Calculated properties

amorphous gallium-zinc oxide (5:1 Ga:Zn), O atom (bonded to 2 Ga; to 3 Ga without the defect; 3.92 Å from the defect) at an O vacancy holding one H (charge -1; as H on metal; the missing O was bonded to 2 Ga and 2 Zn; nearest metals Zn at 1.6 Å, Ga at 1.8 Å, Ga at 2.1 Å, Zn at 2.2 Å and Ga at 3.2 Å) / r2SCAN (remark: not checked against measurements; a learned potential made the glass; metals trap two of the electrons; without the cell's charged background, about 0.2 eV higher per unit of positive charge; with the core hole its sign may differ) / initial-state O 1s binding-energy shift (relative to its element's mean in the defect-free film) -0.45 eV / initial-state O 1s binding-energy shift (relative to the same atom without the defect) -0.21 eV